Computed values

Compound	Space group	Case	Functional	Remark	Result
bare (110) face of RuAl	-	O atom (bonded to N, and to Ru of the surface) of intact adsorbed N2O, θ = 1.00 nm⁻²	r2SCAN+rVV10	at best metastable, as a reacted form is lower	r(O-N) 1.35 angstrom; O–Ru bond length to the surface 2.03 angstrom; vertical position with respect to the top non-H surface atom prior to adsorption 2.1 angstrom
bare C54-TiSi2(001)	-	Mo atom (in ClMoO2; bonded to 2 O and Cl, and to 2 Si and Ti of the surface) of reacted MoO2Cl2 (split into ClMoO2 (on Si and Ti) and Cl (on Ti)), coverage 0.64 per nm²	RPBE ΔSCF on r2SCAN+rVV10 geometries	not checked against measurements; the thin slab distorts; the surface is metastable, as it has a lower form; other products may be lower; less sure for a transition metal in a compound	work-function-corrected Mo 3d5/2 BE shift (adsorbate-free surface Φ added) relative to Mo coordinated by 2 O and 2 Cl in gas-phase MoO$_{2}$Cl$_{2}$ -6.98 eV
free-standing (001) slab of polar orthorhombic (Pca21) ZrO$_{2}$ with 6 cation layers	-	polar axis c, 1×2 cell, with 2 × (OH⁻ added on the positive face and H⁺ added on the negative face), doped with 1 Al for Zr and 1 interstitial H per 53 Å² cell, dopants in the outermost cation layer at the polarization's negative face	one-shot HSE06 on r2SCAN+rVV10 orbitals and geometries	the same calculation in r2SCAN+rVV10 missed its lab check	segregation energy E$_{seg}$ relative to the slab centre (negative = favourable) -1.435 eV per Al
polar orthorhombic (Pca21) HfO2 with La on 6.25% of the cation sites and Nb on 6.25% of the cation sites	-	stress-free, one quasi-random Hf28La2Nb2O64 cell, uniform polarization reversal with oxygen crossing the cation planes, through Pbcm	DFT (r2SCAN)	the same calculation in r2SCAN+rVV10 missed its lab check; real films switch at far lower fields	E$_{c}$,int from the path's maximum slope, forward direction 18.1 MV/cm; intrinsic E$_{c}$ from the steepest slope of the path (backward) 17.0 MV/cm
Q³ α-cristobalite SiO$_{2}$(101) surface (4.9 SiOH nm⁻²)	-	band of the O-H stretch of weakly hydrogen-bonded OH bonded to Si (4 modes per cell) at the reacting site before the step O-H* + MoOCl4 → O-MoOCl3* + HCl, cell area 1.6 nm²	rev-vdW-DF2	such values missed their lab check in r2SCAN+rVV10	ω$_{harm}$ (intensity-weighted mean) 3538 1/cm
Sn cluster with 5 atoms on Ti(0001)	-	no chemical reaction with the support	r2SCAN+rVV10	this method missed its lab check; the slab's magnetism may be an artefact	energy of the heaped or upright form less the flat-lying form 0.52 eV
gas-phase dissociative electron attachment e⁻ + Ge(OH)(OtBu) → Ge(OH)⁻ + OtBu	-	-	ωB97M-V//ωB97X-D3(BJ)	not checked against measurements	thermodynamic energy threshold E$_{thr}$ at 0 K 3.48 eV
atomic oxygen adsorbed on molybdenum (110) with CH$_{2}$CHCH$_{2}$ preadsorbed at 1.8 per nm²	-	surface cell area 1.12 nm²	rev-vdW-DF2	-	net charge of the adsorbed species by Bader analysis -1.10 e; adsorbate-induced work function change 0.01 eV; highest-frequency harmonic mode of the adsorbate 480 1/cm
an isolated pair of neutral V and Se atoms	-	lowest electronic state found, head-on collision, by centre-of-mass energy	scalar-relativistic MP2	not checked against measurements; less sure, as one determinant describes the pair poorly	classical turning point at 30 eV 1.280 angstrom
Ir(111)-(2×2) with 0.25 ML of O in fcc sites	-	C atom (bonded to O, and to Ir of the surface) of intact adsorbed CO, θ = 0.98 nm⁻²	r2SCAN on r2SCAN+rVV10 geometries	-	ground-state q$_{Bader}$(C) 1.04 e; QTAIM charge of C in the presence of the core hole, including the hole's charge 0.33 e; Bader electrons gained by the adsorbate upon core-hole creation (overestimates the charge transfer) 1.07
low-density amorphous structure of InGaZnO$_{4}$ at 4.75 grams per cubic centimetre	-	O atom (neighbours Zn at 1.96 Å (which has 4 O), Zn at 2.02 Å (4 O), In at 2.12 Å (3 O), Zn at 2.13 Å (4 O); 3.42 Å from the defect) at an O vacancy (charge +1; the missing O was bonded to 1 In, 1 Ga and 1 Zn; nearest metals In at 1.8 Å, Zn at 2.0 Å, Ga at 2.8 Å, In at 3.6 Å and Zn at 4.0 Å)	DFT (r2SCAN)	a learned potential made the glass; this form is never the stable one in HSE06	s-projected atomic spin population (PAW sphere) 0.006 electrons; atomic p spin population (PAW sphere) 0.098 electrons
gas-phase dissociative electron attachment e⁻ + BH(OiPr) → BH + OiPr⁻	-	-	CCSD(T)//ωB97X-D3(BJ)	not checked against measurements	thermodynamic energy threshold E$_{thr}$ at 0 K 3.25 eV
Si-terminated TaSi$_{2}$(10$\bar{1}$2) with one Ta atom 1.2 Å below the surface replaced by P	-	P displaced from the lattice site after relaxation	BEEF-vdW on rescaled rev-vdW-DF2 geometries	the same calculation in rev-vdW-DF2 missed its lab check on pure metals; metastable, as the impurity lies lower away from the site; reference state: metastable, as a structure with a displaced host atom lies lower	impurity segregation energy, E(this site) − E(same site type 4.2 Å deep) -1.63 eV
wurtzite ZnO	P63mc	Se on O's site, charge +2, atom: Zn with 4 O at 1.91 to 2.18 Å, 1 Se at 2.61 Å and 2 Zn at 2.72 Å, 2.6 Å from the defect	DFT (r2SCAN)	-	Zn Bader charge q (ground state) 1.25 e; defect-induced change in the Bader charge on zinc -0.02 e
the reaction SiHF* → SiH* + F* on Ni/Si-terminated NiSi(111)	-	-	optB88-vdW//rev-vdW-DF2	the same calculation in rev-vdW-DF2 missed its lab check; the surface itself rearranges	reaction barrier measured from the adsorbed reactant 0.43 eV
gas-phase ion-pair formation e⁻ + GaCl(NEt2) → Ga(NEt2)⁺ + Cl⁻ + e⁻	-	-	B2GP-PLYP-D3(BJ)//ωB97X-D3(BJ)	not checked against measurements	thermodynamic energy threshold E$_{thr}$ at 0 K 6.22 eV